Simulation summary

Q: What does r²SCAN+rVV10 give for one Ir atom on free-standing monolayer 1T-PtSe2 with one Pt vacancy (remark: this method missed its lab check; the highest hop lies on one face, not in the crossing)?
A: The transition-state energy for penetration relative to the free atom is -5.75 eV, the energy relative to bulk Ir at the transition state for passing through is 1.83 eV and the energy change from an adatom on the pristine sheet to the transition state for crossing the sheet is -1.92 eV.

Q: What does rev-vdW-DF2 give for pseudomorphic Pt on bare WC(0001), ending in W (remark: the same calculation in r2SCAN+rVV10 missed its lab check on wetting)?
A: The ΔE per atom for adding monolayer 1 from unstrained bulk metal (< 0 for wetting) is -1.09 eV, the ΔE per atom for adding monolayer 2 from unstrained bulk metal is -0.14 eV, the ΔE per atom for adding monolayer 3 from unstrained bulk metal is 0.28 eV and the surface energy change Δγ at 1 ML, with the film metal referenced to its bulk is -2.39 J/m^2.

Q: What does r²SCAN-D4/SMD//B3LYP-D4 give for HF2⁻-mediated Si–O bond scission in the SiO2 model cluster Si(OH)3-OSi(OH)3 in water (4 further explicit waters, etchant at 1 mol/L, associative path) (remark: this method missed its lab check)?
A: The Gibbs free energy of association of the separated reactants into the reactant complex at 25 °C is -19.4 kJ mol⁻¹, the activation free energy from the separated reactants to the first transition state (Si–F bond formation) at 25 °C is 24.5 kJ mol⁻¹, the free energy ΔG of the reaction intermediate referenced to infinitely separated reactants (adduct, 25 °C) is 4.2 kJ mol⁻¹, the Gibbs free energy of TS2 (Si–O bond cleavage with H transfer) relative to the separated reactants at 25 °C is 15.9 kJ mol⁻¹ and the ΔG of the product complex vs. separated reactants (25 °C) is -22.8 kJ mol⁻¹.

Task: estimate the RPBE//rev-vdW-DF2 result for NO* dissociation to N* and O* on the Si-terminated (112) surface of tetragonal MoSi2 (remark: the surface itself rearranges).
Answer: intrinsic activation energy of the surface step, from the adsorbed reactant 0.15 eV

Q: What does ωB97M-V//ωB97X-D3(BJ) give for the gas-phase dissociative ionization e⁻ + In(OEt)3 → In(OEt)2 + OEt⁺ (rearranged) + 2 e⁻ (remark: not checked against measurements)?
A: The 0 K thermochemical threshold energy is 9.19 eV.

Q: What does r²SCAN on HSE06 geometries give for Cu at the Ti position in tetragonal O3SrTi [I4/mcm, no. 140] (charge -2, spin 1/2, about C1 symmetry, nucleus: Ti with 6 O at 1.80 to 2.06 Å, 3.86 Å from the atom with the most spin) (remark: not checked against measurements; some of the distortion may be the host's own)?
A: The CQ(⁴⁷Ti) is -17.0 MHz.

Task: estimate the rev-vdW-DF2 result for the reaction Al(Me-amd)I* → AlI* + Me-amd* on Al/Rh-terminated RhAl(110) (Me-amd: N,N'-dimethylacetamidinate) (remark: this method puts whole depositions too far uphill; a pose with a barely broken bond is lower).
Answer: ΔrE for separately adsorbed species 0.56 eV

Task: estimate the DFT (r2SCAN) result for an O atom (bonded to 4 In; 3.13 Å from the defect) (the higher in shift of 2 such) at an O vacancy holding two H (charge 0; as two H on metals; the missing O was bonded to 4 In; nearest metals In at 1.8 Å, In at 2.4 Å, In at 2.5 Å, In at 3.1 Å and In at 3.7 Å) in amorphous-phase In2O3 (remark: not checked against measurements; a learned potential made the glass; with the core hole its sign may differ).
Answer: O 1s XPS binding energy shift (initial-state approximation) referenced to the mean of all O sites in the defect-free film -0.03 eV and initial-state contribution to the O 1s binding energy shift, referenced to the same atom with no defect present -0.24 eV

Task: estimate the DFT (r2SCAN) result for a single O2 molecule in an interstitial position in low-density (5.24 g/cm³) amorphous InGaZnO4 (at a site beside a void where it rests at charge 0 as a triplet O2 molecule, with O bonded to no metal, and O bonded to no metal) (remark: a learned potential made the glass; not checked against measurements, and a related check on crystals missed; one site in one model; includes a lasting rearrangement of the glass).
Answer: charge-state transition level (0/-2) under the CBM 0.29 eV, charge-state transition level (0/-1) under the CBM 0.39 eV and charge-state transition level (-1/-2) under the CBM 0.19 eV

Task: estimate the DFT (r2SCAN) result for S at the O position in monoclinic O2Zr [P2_1/c, no. 14] (charge +2, on the O site with 3 Zr at 2.05 to 2.16 Å) (remark: such values missed their lab check).
Answer: initial-state ΔBE(O 1s) vs. defect-free crystal (single atom at r = 2.1 Å from defect center) 2.58 eV, initial-state O 1s BE shift vs. pristine bulk (one atom at 2.7 Å from the defect center, lower-valued of 2 distinct environments there) 0.29 eV, initial-state O 1s core-level binding energy shift relative to the pristine crystal for an atom 2.7 Å from the defect center (higher value of 2 inequivalent site types at that distance) 0.60 eV, initial-state O 1s BE shift vs. pristine bulk (one atom at 2.8 Å from the defect center, lower-valued of 2 distinct environments there) 0.42 eV, average initial-state O 1s core-level shift (CLS, binding-energy scale) from pristine bulk for 2 atoms in the shell 2.8 Å from the defect center, higher in value of the shell's 2 environments 0.49 eV and initial-state ΔBE(O 1s) vs. defect-free crystal (single atom at r = 2.9 Å from defect center) 0.41 eV

Q: What does HSE06+D3(BJ)//r²SCAN+rVV10 give for 2-atom Bi cluster on H-passivated Si(111) with one H per surface Si atom (unreacted with the surface) (remark: the same calculation in r2SCAN+rVV10 missed its lab check)?
A: The energy of the heaped or upright form less the flat-lying form is 0.10 eV.

Task: estimate the DFT (r2SCAN) result for polar orthorhombic (Pca21) HfO2 ((001) film at +2% biaxial strain) (remark: not checked against measurements).
Answer: unit-cell parameter a 5.352 Å, cell length b 5.130 Å and lattice constant c 5.005 Å